How well do first-principles methods describe half-Heusler YbPtBi?

Lattice constant a
- calculated, r2SCAN: 6.709 Å
- lab: 6.591 Å (half-Heusler, single crystal)
- lab: 6.595 Å (MgAgAs type)